Compound, System, Functional, Remark, N↑ − N↓ summed over all Ca atoms [electrons], N↑ − N↓ summed over all Hf atoms [electrons], N↑ − N↓ summed over all O atoms [electrons], N↑ − N↓ summed over all S atoms [electrons]
monoclinic HfO2, "Ca_Hf-S_O complex, q = -1, S = 1/2, 3-fold coordinated O site with a mean Hf–O distance of 2.08 Å, approximate C1 symmetry", HSE06, this charge is never the stable one, 0.02, 0.00, 0.40, 0.58